According to r2SCAN, Y2Ir3Si in #166 has a mean Bader charge (Y) of 1.68 e, a mean Bader charge (Ir) of -1.30 e and a mean Bader charge (Si) of 0.55 e. According to r2SCAN, Ta3Nb4Zn in P4/mmm has a mean Bader charge (Ta) of -0.07 e, a mean Bader charge (Nb) of 0.23 e and a mean Bader charge (Zn) of -0.71 e. According to r2SCAN+rVV10, BaGa2Br8 in #13 has a mean Bader charge (Ba) of 1.58 e, a mean Bader charge (Ga) of 1.41 e and a mean Bader charge (Br) of -0.55 e. According to r2SCAN+U, LuNi2O4 in #227 has a mean Bader charge (Lu) of 2.10 e, a mean Bader charge (Ni) of 1.39 e and a mean Bader charge (O) of -1.22 e. According to r2SCAN, Y(SeO3)F in #14 has a mean Bader charge (Y) of 2.36 e, a mean Bader charge (Se) of 2.12 e, a mean Bader charge (O) of -1.22 e and a mean Bader charge (F) of -0.81 e. At the r2SCAN+rVV10 level, C14H20Co3N22O10 in #2 shows a mean Bader charge (Co) of 1.40 e, a mean Bader charge (C) of 0.98 e, a mean Bader charge (O) of -1.25 e, a mean Bader charge (N) of -0.40 e and a mean Bader charge (H) of 0.17 e. At the r2SCAN+rVV10 level, La4SiAs2Se in #10 shows a mean Bader charge (La) of 1.62 e, a mean Bader charge (Si) of -1.75 e, a mean Bader charge (As) of -1.68 e and a mean Bader charge (Se) of -1.38 e. According to r2SCAN, K3FeO2 in #92 has a mean Bader charge (K) of 0.78 e, a mean Bader charge (Fe) of 0.39 e and a mean Bader charge (O) of -1.37 e. According to r2SCAN, Ca3AuIn2 in P4/mmm has a mean Bader charge (Ca) of 1.33 e, a mean Bader charge (Au) of -1.56 e and a mean Bader charge (In) of -1.22 e. At the r2SCAN level, Sr2MgReN4 in P21/m shows a mean Bader charge (Sr) of 1.47 e, a mean Bader charge (Mg) of 1.68 e, a mean Bader charge (Re) of 2.00 e and a mean Bader charge (N) of -1.66 e. According to r2SCAN, ordered Hf1.5Zr0.5Mn in #123 has a mean Bader charge (Hf) of 0.38 e, a mean Bader charge (Zr) of 0.37 e and a mean Bader charge (Mn) of -0.76 e. At the r2SCAN+rVV10 level, RbK2BiBr6 in R3 shows a mean Bader charge (Rb) of 0.85 e, a mean Bader charge (K) of 0.85 e, a mean Bader charge (Bi) of 1.55 e and a mean Bader charge (Br) of -0.68 e. At the r2SCAN level, LaCuAl in #14 shows a mean Bader charge (La) of 1.27 e, a mean Bader charge (Cu) of -1.60 e and a mean Bader charge (Al) of 0.32 e. At the r2SCAN+rVV10 level, Pb2ScAlSe5 in #36 shows a mean Bader charge (Pb) of 1.00 e, a mean Bader charge (Sc) of 1.80 e, a mean Bader charge (Al) of 2.22 e and a mean Bader charge (Se) of -1.21 e. At the r2SCAN level, K3Tb(PO4)2 in #11 shows a mean Bader charge (K) of 0.86 e, a mean Bader charge (Tb) of 2.31 e, a mean Bader charge (P) of 3.86 e and a mean Bader charge (O) of -1.58 e. According to r2SCAN+rVV10, C30H28N6NiO4S2 in #2 has a mean Bader charge (N) of -1.01 e, a mean Bader charge (H) of 0.13 e, a mean Bader charge (Ni) of 0.76 e, a mean Bader charge (C) of 0.22 e, a mean Bader charge (O) of -1.18 e and a mean Bader charge (S) of -0.16 e.